First-principles data

BaMgAu2Sn (space group F222, orthorhombic) by DFT (r2SCAN) → density of states within about 0.4 eV of the Fermi level 0.464 states/eV per atom
Sc3AgAl2 (space group P4/mmm) by r2SCAN+rVV10 (remark: doubtful) → density of states within about 0.2 eV of the Fermi level 0.588 states/eV per atom
Lu2RhNi3 (space group R-3m, rhombohedral) by DFT (LDA) → density of states within about 0.2 eV of the Fermi level 0.931 states/eV per atom
BaCaAgBi (space group F-43m, cubic) by TM → volume 32 Å³/atom
BeCu2GeSe4 (space group I-42m, tetragonal) by HISS → volume 20 Å³/atom
PbGe3O8 (space group R-3, rhombohedral) by DFT (r2SCAN) (remark: doubtful) → mean electronic relative permittivity 6.197, long-wavelength refractive index (mean over directions) 2.489
alpha-W, +0.5% uniaxial strain along [111] by EAM (force field) → energy relative to the unstrained cell 0.477 meV/atom, uniaxial stress, positive in tension 1.948 GPa
Ca2SrSn2O7 (space group I4/mmm, tetragonal) by hybrid DFT (HSE06) → calculated band gap 3.9 eV